Q: What does TPSS give for Al3InNP2As [Pm] (remark: doubtful: it includes the strain energy of another functional's geometry)?
A: The excess enthalpy over a mechanical mixture of Pm Al4NP2As and Pm In4NP2As is 24.89 meV per atom.